elementary step cyclo[C(O)CH<sub>2</sub>CHCHCHCH<sub>2</sub>CH<sub>2</sub>CH]* + O* -> cyclo[C(O)CH<sub>2</sub>CHCHCHCHCH<sub>2</sub>CH]* + OH* on the Cu(111) surface by RPBE//rev-vdW-DF2 (remark: not checked against measurements) → ΔE of reaction with adsorbates at infinite separation -0.22 eV
bixbyite In2O3 (Ia-3), Zr on In's site next to interstitial O, charge +1, on the In site with 6 O at 2.13 to 2.23 Å, atom: O with 1 O at 1.48 Å, 1 Zr at 2.14 Å and 2 In at 2.18 to 2.30 Å, bonded to the defect's own O by r²SCAN ΔSCF (remark: such values missed their lab check) → O 1s BE shift vs. pristine crystal 2.99 eV, initial-state O 1s binding-energy shift with respect to the pristine crystal 2.66 eV, final-state contribution to the O 1s core-level shift relative to the perfect crystal 0.33 eV